Task: estimate the ωB97M-V/SMD//B3LYP-D4 with no outer waters result for aqueous-phase [As(C₂O₄)(OH)₄]− (octahedral, singlet, ligand bound by 2 carboxyl O; ligand, in any protonation state: oxalate).
Answer: As partial atomic charge (IAO) 2.11 e, intrinsic atomic orbital charge on the oxalate ligand -1.28 e, mean IAO fragment charge per hydroxido ligand -0.46 e and intrinsic atomic orbital (IAO) charge of the most positive hydrogen 0.412 e